formula	functional	result
fluorite-type NiSi2(110) on cubic ZnS(110)	r²SCAN+rVV10	d_min (film–substrate) 2.27 Å; interfacial dipole 0.108 eV
fcc Ag(110) on 2H-AgAlO2(10-10)	r²SCAN+rVV10	d_min (film–substrate) 2.33 Å; interfacial dipole -0.310 eV
bcc W(100) on monoclinic SrGeO3(10-1)	r²SCAN+rVV10	d_min (film–substrate) 1.80 Å; interfacial dipole 0.919 eV
fcc Al(111) on trigonal BaMg2P2(0001)	r²SCAN+rVV10	d_min (film–substrate) 2.56 Å; interfacial dipole 1.13 eV
orthorhombic Zr3AlN(001) on tetragonal Si3Ge(210) [diamond structure (310)]	r²SCAN+rVV10	d_min (film–substrate) 1.82 Å; interfacial dipole -1.35 eV
cubic Fe3O4(111) on hexagonal AgCoO2(0001)	r²SCAN+rVV10	d_min (film–substrate) 2.15 Å; interfacial dipole 0.582 eV
cubic AuZn(100) on tetragonal BaTiO3(100)	r²SCAN+rVV10	d_min (film–substrate) 2.02 Å; interfacial dipole -0.0413 eV
P63/mmc AuSn(10-11) on P63mc CdSe(10-10)	r²SCAN+rVV10	d_min (film–substrate) 2.56 Å; interfacial dipole -0.575 eV
cubic PtSn2(111) on rock-salt CdO(100)	r²SCAN+rVV10	d_min (film–substrate) 2.14 Å; interfacial dipole 0.433 eV
Fm-3m ScSe(100) on Immm Li2PdO2(001)	r²SCAN+rVV10	d_min (film–substrate) 1.85 Å; interfacial dipole -0.134 eV
tetragonal BiOBr(001) on cubic Si(100), fit 2	r²SCAN+rVV10	d_min (film–substrate) 2.97 Å; interfacial dipole -0.227 eV
bcc V(100) on trigonal CaMg2N2(0001)	r²SCAN+rVV10	d_min (film–substrate) 1.96 Å; interfacial dipole 2.54 eV
P4/nmm TaMoN(001) on P-3m1 SrMg2Sb2(10-11)	r²SCAN+rVV10	d_min (film–substrate) 2.11 Å; interfacial dipole -0.155 eV
P63mc ZnO(10-10) on I-42d SiO2(110)	r²SCAN+rVV10	d_min (film–substrate) 1.64 Å
rutile IrO2(110) on cubic KMgF3(100)	r²SCAN+rVV10	d_min (film–substrate) 1.95 Å; interfacial dipole 1.88 eV
L12 HfIr3(100) on tetragonal CdZnTe2(001) [zincblende (100)]	r²SCAN+rVV10	d_min (film–substrate) 2.49 Å; interfacial dipole 0.430 eV
hexagonal Zn(0001) on cubic Li2Te(111)	r²SCAN+rVV10	d_min (film–substrate) 2.68 Å; interfacial dipole 1.18 eV
bcc Li(100) on cubic Ta3Al2C(100)	r²SCAN+rVV10	d_min (film–substrate) 2.07 Å; work function of Li minus that of Ta3Al2C -1.26 eV
tetragonal AgIn5Se8(001) on orthorhombic Sr2In2O5(100)	r²SCAN+rVV10	d_min (film–substrate) 2.00 Å
fcc Au(110) on tetragonal AlGaAs2(100) [zincblende (110)]	r²SCAN+rVV10	d_min (film–substrate) 2.48 Å; interfacial dipole 0.309 eV
orthorhombic BaAu2P4(001) on cubic Si(100), fit 4	r²SCAN+rVV10	d_min (film–substrate) 2.26 Å
fcc Ag(110) on monoclinic InGa3N4(010) [wurtzite (11-20)]	r²SCAN+rVV10	d_min (film–substrate) 2.21 Å; interfacial dipole -0.198 eV
cubic Nb3Pt(111) on tetragonal HfO2(101), fit 2	r²SCAN+rVV10	d_min (film–substrate) 1.99 Å; interfacial dipole -0.424 eV
tetragonal TiAl(110) on chalcopyrite CuAlTe2(110)	r²SCAN+rVV10	d_min (film–substrate) 2.57 Å; interfacial dipole -0.291 eV